PBEsol run on HfCoGe2 (P4/nmm, #129), +1.5% biaxial strain parallel to (110) (remark: without LO-TO splitting) finished: highest optical phonon frequency at Γ = 307 cm⁻¹